We ran r2SCAN+U on BaMgTiF7 (P2_1/c, monoclinic) and found that its electric field gradient Vzz at Ba is -5.64 ×10²¹ V/m², its EFG asymmetry (Ba) is 0.60, its absolute value of the nuclear quadrupole coupling constant of barium is 32.2 MHz, its highest Ba NQR frequency is 17.0 MHz, its electric field gradient Vzz at Mg is -0.84 ×10²¹ V/m² and its EFG asymmetry (Mg) is 0.31.
When ordered Na0.5Li0.5CoCl3 (C2/c, monoclinic) is calculated with r2SCAN+U+rVV10, the electric field gradient Vzz at Na is 0.185 ×10²¹ V/m², the EFG asymmetry (Na) is 0.59, the absolute value of the nuclear quadrupole coupling constant of sodium is 0.465 MHz, the highest Na NQR frequency is 0.245 MHz, the electric field gradient Vzz at Li is -0.09 ×10²¹ V/m² and the EFG asymmetry (Li) is 0.29.
When K3AtBr2 (P-3m1, trigonal) is calculated with r2SCAN+rVV10, the electric field gradient Vzz at At is 13.2 ×10²¹ V/m², the EFG asymmetry (At) is 0.00, the electric field gradient Vzz at Br is -1.48 ×10²¹ V/m², the EFG asymmetry (Br) is 0.00, the absolute value of the nuclear quadrupole coupling constant of bromine is 11.0 MHz and the highest Br NQR frequency is 5.52 MHz.
When SrFeO2Br (C2/m) is calculated with r2SCAN+U, the electric field gradient Vzz at Sr is -3.43 ×10²¹ V/m², the EFG asymmetry (Sr) is 0.92, the absolute value of the nuclear quadrupole coupling constant of strontium is 25.3 MHz, the highest Sr NQR frequency is 3.92 MHz, the electric field gradient Vzz at Fe is -6.70 ×10²¹ V/m² and the EFG asymmetry (Fe) is 0.64.